Calculated properties

Within PW6B95-D3(BJ)//ωB97X-D3(BJ), the gas-phase ligand substitution of the iridium acetylacetonate complex Ir(acac)(CO)2 with BH3 yielding IrH(CO)2 and BH2OC(CH3)(CHC(CH3)(O)) (acac: acetylacetonate) (remark: not checked against measurements) is found to have a relative enthalpy ΔH of the singlet TS in step 2 of 2 at 298 K (separated reactants as zero) of -43.4 kJ mol⁻¹.
AlHCl2(ads) → AlCl2(ads) + H(ads) on Al3Sc(111) with mixed Al/Sc termination was studied in rev-vdW-DF2, where its Al–H distance in the transition state, breaking bond equals 1.93 Å, its magnitude of the TS imaginary frequency with the slab atoms held fixed equals 121 cm-1, its transition-state net Bader charge of the adsorbate equals -1.14 e and its zero-point energy correction to the forward activation energy equals -0.07 eV.
Within r2SCAN+rVV10, perovskite SrTiO3 with 1 Ti replaced by Hf in a supercell of 4 formula units ((001) epitaxial film at a biaxial misfit strain of +3%, P2 phase, pseudocubic axes chosen so that a ≤ b) (remark: not checked against measurements; for one orientation of the dopants; omits the quantum motion that keeps real SrTiO3 non-polar; includes local shifts around the defects) is found to have a mean polar off-centring of titanium along the a axis of 0.135 Å, a mean Ti polar displacement along the b axis of 0.135 Å and an average polar displacement of Ti along c of 0.000 Å.
Pt_Al at the (110) APB in ruthenium aluminide (#221) (displacement vector 1/2[1-11], after lateral displacement from the ideal structure) was studied in DFT-r2SCAN, where its Bader charge of Pt at the site nearest the fault plane equals -1.11 e, its nearest-neighbor distance of Pt on the site nearest the fault plane equals 2.606 Å, its nearest-neighbor distance of Pt far from the fault equals 2.61 Å and its ΔV_rel at a site remote from the fault plane equals 3.4 Å^3.
the product complex of the gas-phase reaction Zr(N(CH3)2)4 + Si(NH2)4 → Zr(NHSi(NH2)3)(N(CH3)2)3 + HN(CH3)2 (singlet; second reactant: a molecular model of an amino group; surface modeled: silicon nitride) was studied in r2SCAN-D4//ωB97X-D3(BJ) (remark: not checked against measurements), where its H − H(separated reactants) at 298 K equals -85.9 kJ mol⁻¹.
Within DFT-PBEsol, Sn at the coincidence interface of Cu(111) with Ta-terminated trigonal Ta2N(0001) (one solute atom per 0.72 nm², matched at 13:9 surface cells, rotated by 13.9°, Ta2N strained by -1.2% and -1.2%) (remark: the same calculation in r2SCAN missed its lab check; an idealized interface, with no sites tried inside the Ta2N; the conductor would break within itself first) is found to have an effect of solute on work of separation, per solute atom, Rice-Wang (positive = cohesion-enhancing, negative = embrittling), Ta2N-side fracture surface carrying the solute of -1.24 eV.
Within DFT (LDA), La-doped wurtzite Ga0.75Sc0.25N with La on 2.08% of cation sites (unstressed single-domain crystal, disorder represented by a single Ga35Sc12LaN48 quasirandom cell) (remark: the same calculation in r2SCAN+rVV10 missed its lab check) is found to have a piezo coefficient d33 of 10.4 pm/V, a piezo coefficient d31 of -4.2 pm/V, a piezo coefficient d15 of -4.5 pm/V and a d33,f of a substrate-clamped film along the c axis of 6.40 pm/V.
gaseous W(CF3)F5⁻ (doublet, anion of: pentafluoro(trifluoromethyl)tungsten) was studied in ωB97X-D3(BJ), where its min ρ_spin(terminal F on central W, Hirshfeld) equals 0.00 and its max Hirshfeld ρ_spin (one lone F on the central W) equals 0.07.